According to GFN1-xTB (tight binding), Ni2Co3Si10 [R-3m] has a volume of 14.1 Å³/atom.